Calculated properties

[DD-r2SCAN] aluminum nitride (AlN), Hf_{Al}–Hf_{Al} pair, in its lowest form at each charge (remark: not checked against measurements): relaxation volume at charge +1, Fermi level at the top of the valence band = 17.3 Å^3, trace of the relaxation volume tensor for q = +1, E_F at the CBM = 24.3 Å^3, strain derivative of the defect formation energy, dE_f/dε, for biaxial tension in the (001) plane, q = +1, E_F at the VBM = -309 meV/%, strain derivative of the defect formation energy for uniaxial stress along [100] (tensile strain positive), charge state +1, E_F at the VBM, minimum over defect orientations = -120 meV/%, max ∂E_form/∂ε for [100] uniaxial stress, tension positive, maximum taken over orientations, charge state q = +1, ε_F = VBM = -90 meV/%